PET-MAD-S 1.6 (machine-learned potential) run on Zr3InN2 (P6_3/mmc, hexagonal), S(N) center, 1 of 12 replaced finished: ΔE_sub = 1.5 eV
r2SCAN+SOC run on Sc3Pd2Al3Si (P31m, trigonal), Au(Pd) center, 1 of 12 replaced (remark: doubtful: it includes the strain energy of another functional's geometry) finished: ΔE_sub = 0.2 eV
r2SCAN run on Ba2In7Al (C222, orthorhombic), Pb(In) center (site 1 of 5), 1 of 21 replaced finished: ΔE_sub = 0.3 eV
PBEsol run on Y3ZnAl2 (P4/mmm, tetragonal), Si(Al) center, 1 of 8 replaced finished: ΔE_sub = -0.3 eV
PBEsol run on Hf2Ni2GaBi (Fdd2), Se substituting for Bi, 1 in 4 finished: ΔE_sub = -0.5 eV
HSE06 run on Nb2Pd4InGa (Pmmm, orthorhombic), Zn(Pd) center, 1 of 16 replaced (remark: doubtful: it includes the strain energy of another functional's geometry) finished: ΔE_sub = 1.1 eV
r2SCAN+rVV10 run on Si2N2O (Cmc2_1, orthorhombic), Cd(Si) center, 1 of 16 replaced finished: ΔE_sub = 9.1 eV
vdW-DF2 run on wolframite InTaO4 (P2/c), Co substituting for Ta, 1 in 4 (remark: doubtful: it includes the strain energy of another functional's geometry) finished: ΔE_sub = 9.1 eV
PBEsol run on IrPtNi2Al4 (Cm), Pd substituting for Ni (next to 8 Al, 4 Ir, 1 Ni and 1 Pt), 1 in 8 finished: ΔE_sub = -0.4 eV
SevenNet-0 (machine-learned potential) run on B1 NbC, Pt(Nb) center, 1 of 27 replaced finished: ΔE_sub = 4.0 eV
r2SCAN run on LaTaN2O (Fmm2, orthorhombic), S(N) center (4-fold site), 1 of 12 replaced finished: ΔE_sub = 1.1 eV
PBEsol run on gamma2-Mn5Al8 (R3m, rhombohedral), Co(Mn) center (next to 6 Al and 6 Mn), 1 of 10 replaced finished: ΔE_sub = -0.2 eV
PBEsol+D3 run on MgHgZn2Te4 (R3m, rhombohedral), Al(Zn) center (site 2 of 2), 1 of 8 replaced (remark: doubtful: it includes the strain energy of another functional's geometry) finished: ΔE_sub = 0.6 eV
PET-OMAD-S (machine-learned potential) run on YPtCuGa2 (P4/nmm, tetragonal), Zr(Y) center, 1 of 6 replaced (remark: doubtful: it relaxed to a cell whose proportions differ from the given one's by over 8%) finished: ΔE_sub = 0.8 eV
PBEsol run on Cs2PdBi2 (C2/c, monoclinic), Ba(Cs) center (18-fold site), 1 of 12 replaced finished: ΔE_sub = -0.5 eV
MACE-MPA-0 (machine-learned potential) run on Ca3Ir4Sn4 (I-42m, tetragonal), Cd(Sn) center, 1 of 12 replaced finished: ΔE_sub = 1.2 eV
TM run on Ba2GaBi5 (I4mm, tetragonal), Pb(Bi) center (12-fold site), 1 of 20 replaced (remark: doubtful: it includes the strain energy of another functional's geometry) finished: ΔE_sub = 0.1 eV
PET-MAD-S 1.6 (machine-learned potential) run on HfAuN (R-3m, rhombohedral), Ag(Au) center, 1 of 8 replaced finished: ΔE_sub = 0.5 eV
r2SCAN run on Cd2Hg2SSe3 (Pm, monoclinic), Br(S) center, 1 of 4 replaced finished: ΔE_sub = 0.2 eV
PET-OMat-S (machine-learned potential) run on Ta2Co (I4/mcm, tetragonal), Au(Co) center, 1 of 8 replaced finished: ΔE_sub = 1.0 eV
PBEsol run on TlSe-type InGaTe2, Ni(In) center, 1 of 8 replaced (remark: doubtful: the cell's symmetry or starting geometry may have kept it from a lower structure) finished: ΔE_sub = 2.7 eV
vdW-DF2 run on Y8GaTe4S3 (R-3m, rhombohedral), Se(Te) center (site 1 of 2), 1 of 8 replaced (remark: doubtful: it includes the strain energy of another functional's geometry) finished: ΔE_sub = -0.8 eV
r2SCAN+SOC run on Y2Zn4GaAl3 (P-4m2), Hg substituting for Ga, 1 in 4 (remark: doubtful: it includes the strain energy of another functional's geometry) finished: ΔE_sub = 0.3 eV
r2SCAN+D3(BJ)-ATM run on MgZn7S5Se3 (Cm, monoclinic), Te(S) center (site 3 of 5), 1 of 10 replaced finished: ΔE_sub = 1.3 eV